- Ca2MnRe3O16 in Cm, No. 8: rVV10 shear sound speed (polycrystalline) 1.793 km s⁻¹, θD from elastic constants 236.5 K
- Sc6ZnSb2 in P-62m, No. 189: SG4 electronic DOS in a window of about ±0.4 eV centered on the Fermi energy 1.284 states/eV per atom
- ZrSnS2Se2 in C2/m, No. 12, point defect Cl_Se (next to 1 Sn and 2 Zr), 1 in every 8 substituted: rVV10 (remark: doubtful: it relaxed to a cell whose proportions differ from the given one's by over 8%) electronic DOS in a window of about ±0.4 eV centered on the Fermi energy 0.193 states/eV per atom
- InSnVBr6 in P312, No. 149, point defect Se_Br, 1 in every 18 substituted: r2SCAN total spin moment ms of the cell 5 μ_B, largest local spin magnetic moment μ_spin 2.212 μ_B
- Zr7In in Fm-3m, neutral H interstitial, 32-atom cell: r2SCAN electronic DOS in a window of about ±0.4 eV centered on the Fermi energy 1.243 states/eV per atom
- Li2CaBr4 (110) surface in C2/m, No. 12, 8.1 Å thick layer: HSE06 average nearest-neighbor distance 2.511 Å, film thickness measured between the outermost atomic centers 7.520 Å, shortest nearest-neighbor distance 2.384 Å
- CuAgSn8 in C222, No. 21: r2SCAN density 7.481 g/cm³, average nearest-neighbor distance 2.793 Å, lattice constant a 6.409 Å, b-axis lattice constant 12.09 Å, c lattice constant 6.423 Å, mean interatomic distance between silver and its 8 nearest neighbouring atoms 2.903 Å
- Hf2Se3 in Cc, No. 9, point defect S_Se (site 3 of 6), 1 in every 24 substituted: BEEF-vdW electronic DOS in a window of about ±0.4 eV centered on the Fermi energy 0.439 states/eV per atom